DFT results

Ni(CH₂CHCH₂)₂/I-covered δ-Ni₂Si(100) (b < a < c, Ni-terminated, 4.8 I/nm²), slab area 1.05 × 10⁻¹⁴ cm² per cell
functional: rev-vdW-DF2
remark: close to its periodic image, so may depend on the cell's size
d_min(Ni–Si), adsorbate Ni to surface Si: 2.34 angstrom
nearest-neighbour distance from adsorbate Ni to surface Ni: 2.69 angstrom
d_min(C–Ni), adsorbate C to surface Ni: 2.02 angstrom
longest Ni-C bond length in the adsorbate: 2.22 angstrom
longest C–C bond in the adsorbed species: 1.43 angstrom

Ni(CH3CH(CH2)NC(CH3)NCH(CH3)CH3)(iPr-amd) adsorbed on Ni/Si-terminated NiSi(010) (axes b < a < c), iPr-amd: N,N'-diisopropylacetamidinate
functional: rev-vdW-DF2
remark: the surface itself rearranges; some starts fell apart, so it may be short-lived
d_min(Ni–Si), adsorbate Ni to surface Si: 2.28 angstrom
nearest-neighbour distance from adsorbate Ni to surface Ni: 2.52 angstrom
d_min(C–Si), adsorbate C to surface Si: 1.92 angstrom
d_min(N–Si), adsorbate N to surface Si: 1.82 angstrom
longest C–C bond in the adsorbed species: 1.54 angstrom
longest C-N bond length in the adsorbate: 1.49 angstrom